Calculated properties

At the transition-state theory on optB88-vdW//r2SCAN+rVV10 level, the reaction Ru(C6H6)(chd) → Ru(C6H6)* + chd (Ru(C6H6)(chd) = (benzene)(1,3-cyclohexadiene)ruthenium) on amorphous TiO2 with 4.1 OH per nm² (1.46 nm² cell, gas at 10 Pa) (remark: r2SCAN+rVV10 missed its lab check on sticking probabilities; a higher saddle may lie on the way; a lower path may exist; an upper limit; its electronic state is in doubt; one patch of a glass that a learned potential made; other bonds change too; with estimated vibrations) shows a log10 of the net rate per site in s⁻¹ at 150 °C, ignoring competing reactions of -14.8, a log10 of the net rate per site in s⁻¹ at 250 °C, ignoring competing reactions of -11.2, a log10 of the net rate per site in s⁻¹ at 350 °C, ignoring competing reactions of -9.1 and a log10 of the net rate per site in s⁻¹ at 450 °C, ignoring competing reactions of -7.5.